First-principles data

## trigonal GeSb4S7 [P-3m1, no. 164]
TASK results
me*: 0.28 m_0